DFT results

When I4/mmm TiAl3(101) on P-6c2 BaTiSi3O9(11-20) is calculated with r2SCAN+rVV10 with HSE06 band edges (remark: this method failed a lab check: a barrier's change between two metals on one substrate), the φBn is 0.454 eV and the φBp is 4.61 eV.
When hexagonal BeO (112̄0) contacted by body-centered cubic Ta (110) is calculated with r2SCAN+rVV10 with HSE06 band edges (remark: this method failed a lab check: a barrier's change between two metals on one substrate), the φBn is 4.53 eV and the φBp is 5.06 eV.